Simulation summary

Within mBEEF, Ga5Al3N7P (P3m1) (remark: doubtful: it includes the strain energy of another functional's geometry) is found to have an energy of formation of -0.78 eV per atom.

BaSb (P$\bar{6}$2m) was studied in PET-OMat-S (machine-learned potential), where its energy of formation equals -0.96 eV per atom.